Calculated properties

crystal; system; method; remark; core-level O 1s binding-energy shift (relative to its element's mean in the defect-free film) [eV]
a-InGaZnO4; "O atom (neighbours Zn at 1.97 Å (which has 4 O), Zn at 1.98 Å (4 O), In at 2.09 Å (5 O), Zn at 2.27 Å (4 O); 2.37 Å from the defect) at an O vacancy (charge 0; the missing O was bonded to 1 In and 3 Zn; nearest metals Zn at 1.7 Å, Zn at 1.9 Å, In at 2.0 Å, Zn at 2.5 Å and Ga at 3.5 Å)"; r2SCAN ΔSCF; "not checked against measurements; a learned potential made the glass; it may ionize in a larger cell"; -0.36